DFT results

Ag2HgSnS2TeSe (P1)
functional: r²SCAN+D3(BJ)
excess enthalpy over a mechanical mixture of C2 Ag2HgSnS2Se2 and C2 Ag2HgSnS2Te2: 1.686 meV/atom